Q: What does r2SCAN+rVV10 give for the (001) face of Ag2 Y1 (I4/mmm)?
A: The work function is 4.43 eV.

Task: estimate the r²SCAN result for the (001) face of Cu1 Hf2 N1 (Cmcm).
Answer: work function 3.72 eV